Cu2HgSiTe4 (I-42m): theory against experiment

Density
- expt.: 6.551 g/cm³ (stannite, 300 K, X-ray)
- calculated, HSE06+D3: 6.73 g/cm³